We ran r2SCAN on lead scandium antimonate (space group No. 15) and found that its electron DOS mass mde is 0.39 m₀, its effective conduction band density of states (300 K) is 6.1e+18 cm⁻³, its energy distance from the lowest conduction band to the next is 0.65 eV, its hole effective mass mh* is 1.2 m₀, its effective hole mass for density of states calculations is 3.0 m₀ and its effective density of states in the valence band at 300 K is 1.3e+20 cm⁻³.
When ordered BaGa2.5Al1.5 (space group No. 72) is calculated with r2SCAN, the Al 3p orbital occupancy per atom is 2.2 and the occupied Al 3p band centre relative to EF is -3.28 eV.
We ran r2SCAN+U+rVV10 on Br2FMnRb (space group No. 123) and found that its average electron effective mass is 0.38 m₀.
We ran r2SCAN+rVV10 on C10H14NO5P (space group No. 4) and found that its avg. Bader charge (C) is 0.21 e, its avg. Bader charge (H) is 0.17 e, its avg. Bader charge (P) is 3.62 e, its avg. Bader charge (O) is -1.38 e and its avg. Bader charge (N) is -1.31 e.
When Br7In3U (space group No. 1) is calculated with r2SCAN+U, the effective density of states in the valence band at 300 K is 8.9e+19 cm⁻³, the splitting between the top valence band and the next same-spin band is 0.20 eV and the energy distance to the opposite-spin VBM is 0.13 eV.
When CGeTi3 (space group No. 63) is calculated with r2SCAN, the atomic volume is 13.8 A^3/atom.
When K2TiSi3O9·H2O (space group P212121) is calculated with r2SCAN, the second-order elastic constant C11 is 118 GPa, the second-order elastic constant C12 is 20.3 GPa, the second-order elastic constant C13 is 30.1 GPa, the second-order elastic constant C22 is 102 GPa, the second-order elastic constant C23 is 24.7 GPa and the second-order elastic constant C33 is 154 GPa.
We ran r2SCAN+rVV10 on Fe2K3Se4 (space group No. 62) and found that its me* along b is 4.7 m₀, its electron effective mass along [100] is 10 m₀ and its electron effective mass me* along the c direction is 13 m₀.
We ran r2SCAN on the 99Ru Mössbauer spectrum of HfRuTe (space group F-43m) and found that its chemical isomer shift of Ru relative to ruthenium metal is -0.49 mm/s and its Ru quadrupole coupling constant is 0.00 mm/s.
When Fe2Ge2Yb (space group No. 139) is calculated with r2SCAN, the ρλ product along the least favorable axis is 13.0 ×10⁻¹⁶ Ω m² and the spin polarisation of the current is 41 %.
We ran r2SCAN on dinickel boride (space group No. 62) and found that its color coordinate L* is 79, its CIELAB a* (+ red, − green) is 4, its colour coordinate b* is 6 and its CIELAB chroma is 7.
When I6InNa2Pu (space group No. 146) is calculated with r2SCAN+rVV10 shifted to the HSE06 gap, the calculated absorption onset relative to the band gap is 0.06 eV, the direct absorption edge (α = 10 μm⁻¹) is 4.09 eV, the direct-transition absorption coefficient α(589 nm) is 0.00 per μm and the η_max of an ideal 0.5 μm thick solar cell (direct transitions only) is 15.2 %.
When Ba3IrO6Sc (space group No. 167) is calculated with r2SCAN, the O 2p orbital occupancy per atom is 5.1 and the oxygen 2p band centre (filled states only, valence band top at zero) is -3.40 eV.
When LaNiSiSn (space group No. 63) is calculated with r2SCAN (remark: metallic, and in good metals electrons carry most of the heat), the K/μ is 1.86, the longitudinal speed of sound is 4.77 km s⁻¹, the S-wave velocity VS is 2.67 km s⁻¹, the average elastic wave velocity vm is 2.97 km s⁻¹, the T_Debye is 322 K and the minimum lattice contribution to the thermal conductivity is 0.74 W/mK.
When Ra2ZnP2 (space group Ibam) is calculated with r2SCAN+rVV10, the avg. Bader charge (Ra) is 1.34 e, the avg. Bader charge (Zn) is 0.47 e and the avg. Bader charge (P) is -1.58 e.
We ran r2SCAN with spin–orbit coupling on CaNb2O(P4O13)(P2O7) (space group C2/m) and found that its spin splitting of the valence band is 0.00 meV, its spin-splitting coefficient αVB is 0.00 eV Å, its CB spin splitting is 0.00 meV and its k-linear conduction-band spin-splitting coefficient is 0.00 eV Å.
We ran r2SCAN+rVV10 on RbUI2Br8 (space group P-1) and found that its avg. Bader charge (Rb) is 0.86 e, its avg. Bader charge (U) is 2.25 e, its avg. Bader charge (I) is 0.18 e and its avg. Bader charge (Br) is -0.43 e.
We ran r2SCAN+rVV10 on C8H14ClN3O4S (space group No. 4) and found that its C 2p orbital occupancy per atom is 2.5, its carbon 2p band centre (filled states only, valence band top at zero) is -5.93 eV, its H 1s orbital occupancy per atom is 0.6, its hydrogen 1s band centre (filled states only, valence band top at zero) is -6.44 eV, its O 2p orbital occupancy per atom is 4.7 and its oxygen 2p band centre (filled states only, valence band top at zero) is -4.05 eV.
When Cl6Ra2V (space group No. 14) is calculated with r2SCAN+U+rVV10, the hole mass along the b-axis is 3.5 m₀ and the effective mass of holes in the a direction is 3.7 m₀.
When CaBi2O5 (space group P21/c) is calculated with r2SCAN, the energy separation ΔE to the next valence band is 0.00 eV.
We ran r2SCAN on Pt9V2Zn (space group No. 123) and found that its avg. Bader charge (V) is 1.44 e, its avg. Bader charge (Pt) is -0.40 e and its avg. Bader charge (Zn) is 0.76 e.
We ran r2SCAN on CuSnTm (space group No. 194) and found that its second-order elastic constant C11 is 179 GPa, its second-order elastic constant C12 is 76.2 GPa, its second-order elastic constant C13 is 52.9 GPa, its second-order elastic constant C33 is 92.4 GPa and its second-order elastic constant C44 is 58.2 GPa.
We ran r2SCAN+U on LiPbMnO4 (space group Imma) and found that its electron DOS mass mde is 0.42 m₀, its effective conduction band density of states (300 K) is 6.7e+18 cm⁻³, its splitting between the lowest CB and the next like-spin CB is 1.19 eV, its hole effective mass mh* is 2.5 m₀, its effective hole mass for density of states calculations is 3.8 m₀ and its effective density of states in the valence band at 300 K is 1.9e+20 cm⁻³.
When Li2Co3F8 (space group C2/m) is calculated with r2SCAN+U, the hole mass along the b-axis is 6.8 m₀ and the c-axis hole effective mass is 14 m₀.